| formula | space group | case | method | remark | result |
|---|---|---|---|---|---|
| In2Al2As2PSb | Amm2 | - | PBEsol | doubtful: the gap is so narrow that the bands may be inverted | hole effective mass (harmonic mean over directions) 0.088 m0 |
| TiSiN₂O | Cc | - | LDA | doubtful | hole effective mass (harmonic mean over directions) 1.986 m0 |
| Ga₂TeSe | Cm | - | PBE+D3(BJ) | - | hole effective mass (harmonic mean over directions) 0.324 m0 |
| Ga₂AlLuO₆ | Cm | - | PBE | doubtful | hole effective mass (harmonic mean over directions) 4.828 m0 |
| WMoSeTe3 | P21/m | - | optB88-vdW | - | hole effective mass (harmonic mean over directions) 1.526 m0 |
| Sb₂Se₃ (antimony(III) selenide) | Pnma | sheet, 4 layers | LDA | - | hole effective mass (harmonic mean over directions) 0.368 m0 |
| Na5Cl3I2 | C2/m | - | PW91 | - | hole effective mass (harmonic mean over directions) 1.138 m0 |
| WS2 | P63/mmc | sheet, 2 layers | rVV10 | - | hole effective mass (harmonic mean over directions) 0.939 m0 |
| In₂Mg₃SiO₈ | Cm | - | rSCAN | doubtful | hole effective mass (harmonic mean over directions) 6.347 m0 |
| V₂BiTaLi₄O₁₂ | R3 | - | PBEsol | - | hole effective mass (harmonic mean over directions) 1.609 m0; G_Hill 52.42 GPa; Young's modulus E in the Hill approximation 134.9 GPa; stiffness matrix element C11 185.2 GPa; stiffness matrix element C12 62.75 GPa; stiffness matrix element C13 59.39 GPa |
| MnP₂GeSe₆ | C2 | - | LDA | - | hole effective mass (harmonic mean over directions) 0.671 m0; maximum site-projected spin moment 4.232 μB |
| GeSi₅N₈ | Pm | - | PBEsol | - | hole effective mass (harmonic mean over directions) 1.068 m0 |
| LiSbTe2 | P-3m1 | - | PBE | - | hole effective mass (harmonic mean over directions) 0.276 m0; G_Hill 18.50 GPa; Young's modulus E in the Hill approximation 46.18 GPa; stiffness matrix element C11 61.78 GPa; stiffness matrix element C12 20.62 GPa |
| Zr₃Hf₂S₁₀ | C2/m | sheet, 1 layer | PBE+D3(BJ) | doubtful: differences from other cells or methods may come from unequal k-meshes, smearings or other settings | hole effective mass (harmonic mean over directions) 0.256 m0 |
| Sn2MoWO10 | Pm | - | r²SCAN+SOC | - | hole effective mass (harmonic mean over directions) 4.759 m0 |
| TiZr₃O₈ | I-42m | - | PBE | - | hole effective mass (harmonic mean over directions) 1.633 m0 |
| BiSbS3 | P21/m | - | PBE+D3(BJ) | doubtful | hole effective mass (harmonic mean over directions) 0.397 m0 |
| SnGeSi₄O₁₂ | C2 | - | PBE+D3 | - | hole effective mass (harmonic mean over directions) 3.001 m0; E_mix (ref. GeSi₂O₆ and SnSi₂O₆, both C2) 4.171 meV/atom |
| SnGe5Si10 | P1 | - | PBE | - | hole effective mass (harmonic mean over directions) 0.144 m0; E_mix (ref. Sn₃Si₅ and Ge₃Si₅, both Cm) 11.75 meV/atom |
| W₂Se₃Te | C2/m | sheet, 1 layer | PBE+D3(BJ) | - | hole effective mass (harmonic mean over directions) 0.475 m0 |
| ZrGeSi4O12 | C222 | - | r²SCAN | doubtful | hole effective mass (harmonic mean over directions) 2.498 m0 |
| AgCuAu₂Na₁₂O₈ | Amm2 | - | WC | doubtful | hole effective mass (harmonic mean over directions) 8.486 m0 |
| AlGa7P2As6 | Cm | - | PBE | - | hole effective mass (harmonic mean over directions) 0.135 m0 |
| Ga₂InP₂As | Imm2 | - | PBEsol | - | hole effective mass (harmonic mean over directions) 0.130 m0; G_Hill 40.84 GPa; Young's modulus E in the Hill approximation 103.4 GPa; Poisson's ratio (Hill) 0.266; empirically estimated Vickers hardness 6.167 GPa |
| PbBaN₂C₂S₂Cl₂ | Pm | - | rev-vdW-DF2 | doubtful | hole effective mass (harmonic mean over directions) 0.994 m0 |
| InBN2 | P3m1 | - | TPSS | - | hole effective mass (harmonic mean over directions) 0.296 m0 |
| 2H-WSSe | - | sheet, 1 layer | GLLB-SC | - | hole effective mass (harmonic mean over directions) 0.460 m0 |
| CdPSe₃ | R-3 | - | LAK | - | hole effective mass (harmonic mean over directions) 1.013 m0 |
| InGaYN₃ | Cc | - | PBE | doubtful | hole effective mass (harmonic mean over directions) 1.564 m0 |
| Ta₂ScLaO₈ | I-4 | - | PBE | doubtful | hole effective mass (harmonic mean over directions) 1.810 m0 |
| Y₂AsPO₈ | I-4m2 | - | r²SCAN | - | hole effective mass (harmonic mean over directions) 3.491 m0; E_mix (ref. YAsO₄ and YPO₄, both I41/amd) 6.626 meV/atom |
| SnPtS2Se2 | P2/m | - | LDA | doubtful: the gap is so narrow that the bands may be inverted | hole effective mass (harmonic mean over directions) 0.238 m0 |